r2SCAN run on Ru₃Pd (P3̄m1) (remark: the magnetic order is undecided) finished: maximum local moment m_max = 0.43 Bohr magnetons, spontaneous magnetization = 0.08 T, absolute value of the spin polarization at EF = 23 %, ferromagnetic stabilization energy relative to the lowest competing magnetic order = 0.0 meV per magnetic atom
r2SCAN run on Tb2Fe2Si2C (C2/m) (remark: 4f moments left out) finished: maximum local moment m_max = 1.49 Bohr magnetons, spontaneous magnetization = 0.00 T, absolute value of the spin polarization at EF = 0.00 %, ferromagnetic stabilization energy relative to the lowest competing magnetic order = -47 meV per magnetic atom
r2SCAN+U run on Sr2ZnCoO4 (P21/m) finished: maximum local moment m_max = 2.43 Bohr magnetons, spontaneous magnetization = 0.00 T, ferromagnetic stabilization energy relative to the lowest competing magnetic order = -32 meV per magnetic atom
r2SCAN+U run on MnFe₂O₄ (P3m1) finished: maximum local moment m_max = 4.09 Bohr magnetons, spontaneous magnetization = 0.00 T, ferromagnetic stabilization energy relative to the lowest competing magnetic order = -229 meV per magnetic atom; vs experimental value: MnFe2O4 (spinel, Fd-3m): ordered moment 4.6 μB (for Mn, 4.2 K, tetrahedral A site, neutron diffraction), saturation magnetisation 0.52 T